Computed values

Task: estimate the PBE0-D3(BJ)/SMD//B3LYP-D4 result for Si–N bond cleavage in Si(CH3)3-NHSiH3 (SiCN cluster model) by HF2⁻ and NH4⁺ in aqueous solution (3 further explicit waters, etchant at 1 mol/L, its parts already together, direct path with no adduct) (remark: this method missed its lab check; the change with temperature is unreliable; ωB97M-V's Si-N barriers are far below those from measured etch rates).
Answer: log10 of the reaction rate per bond in 1/s from the Eyring equation at 80 °C with the preassociated etchant complex at 1 M 1.5

Task: estimate the PBE0-D3(BJ)/SMD//B3LYP-D4 result for the aqueous cleavage of the Si-O bond of Si(OH)2-O in the ring Si(OH)2O(SiH2O)2 (a cluster model of strained SiO2) by HF with HCl (3 further explicit waters, etchant at 1 mol/L, its parts already together, associative path) (remark: this method missed its lab check; the change with temperature is unreliable).
Answer: log10 of the reaction rate per bond in 1/s from the Eyring equation at 80 °C with the preassociated etchant complex at 1 M 2.0